| compound | case | functional | remark | result |
|---|---|---|---|---|
| V_As–2H complex near the Al2O3/As-terminated In0.5Ga0.5As(001) interface | depth 1.1 Å in the In0.5Ga0.5As, upper As-terminated (001) face against Al2O3, interface 1 | TASK | one site in one model; one charge is only metastable; the same calculation in HSE06 missed its lab check | trap energy ET − EV for the +1/0 transition, with respect to the In0.5Ga0.5As valence band 0.90 eV; trap energy ET − EV for the +1/-1 transition, with respect to the In0.5Ga0.5As valence band 0.93 eV; trap energy ET − EV for the 0/-1 transition, with respect to the In0.5Ga0.5As valence band 0.97 eV |
| a P vacancy with added F near the interface of pseudomorphic In0.5Ga0.5As on InP(001) | 2.3 Å into the InP from interface 1 | HISS | one site in one model; includes a wider rearrangement of the stack; the same calculation in HSE06 missed its lab check | trap energy ET − EV for the +2/0 transition, with respect to the In0.5Ga0.5As valence band 0.47 eV |